DFT results

Task: estimate the HSE06 (relaxed in HSE06) result for an O vacancy holding two H in amorphous InGaZnO4 of low density (5.24 g/cm³) (remark: a learned potential made the glass; not checked against measurements; the RPA puts such levels lower in energy).
Answer: spread (1σ) of the +2/0 defect transition level over sites 0.09 eV and σ[ε(+2/0)] over sites, any downhill hops included for each charge state 0.27 eV

Task: estimate the r²SCAN+rVV10 result for a surface Si atom (bonded to 4 O, and to O of the adsorbate; 1.5 Å below the adsorbate-free surface's top heavy atom) beside intact adsorbed benzaldehyde on amorphous SiO₂ after drying, with 1.4 free OH/nm² and exposed, strained Si centers (0.69 nm⁻² coverage) (remark: one small patch, and a learned potential made the glass; the surface is metastable, as it has a lower form; at best metastable, as a reacted form is lower).
Answer: minimum Si–O bond length 1.70 Å, largest bonded Si–O distance 1.73 Å and bond length between surface Si and adsorbate O 1.83 Å